amorphous InGaZnO4 of low density (5.24 g/cm³), O atom (bonded to 1 In, 1 Ga and 1 Zn; 3.57 Å from the defect) at an O vacancy (charge 0; the missing O was bonded to 1 In and 2 Zn; nearest metals In at 1.7 Å, Zn at 1.7 Å, Zn at 2.9 Å, Ga at 3.1 Å and Ga at 3.3 Å) by r2SCAN (remark: such values missed their lab check; a learned potential made the glass) => ¹⁷O quadrupolar coupling constant C_Q 3.23 MHz, η_Q 0.77